Calculated properties

F trapped at a vacancy of Mo in MoN [Pnma] (F next to 2 Mo and 3 N, host N displaced off the lattice sites) was studied in RPBE on rescaled r²SCAN geometries (remark: not checked against measurements), where its interstitial F–vacancy binding energy without zero-point correction (positive = attractive) equals 2.09 eV and its F–vacancy binding energy (relative to interstitial F, positive for attraction, with r2SCAN ZPE correction) equals 2.10 eV.
F trapped at a vacancy of Ti in Ti2AlN [P63/mmc] (1 Al and 2 Ti around the fluorine atom) was studied in r²SCAN+rVV10 on rescaled r²SCAN geometries (remark: not checked against measurements), where its interstitial F–vacancy binding energy without zero-point correction (positive = attractive) equals 1.00 eV and its F–vacancy binding energy (relative to interstitial F, positive for attraction, with r2SCAN ZPE correction) equals 0.97 eV.